First-principles data

Crystal, Symmetry, Functional, Pressure derivative of the band gap [meV/GPa], Calculated band-gap deformation potential dE_g/d ln V [eV], Calculated logarithmic volume derivative of the minimum direct bandgap [eV], Logarithmic volume derivative of the magnetic moment, Bulk modulus of elasticity [GPa]
Cs3Mn4P12O36, "Cm, no. 8", r2SCAN+U, -29.1, 0.97, 1.17, 0.01, 33.4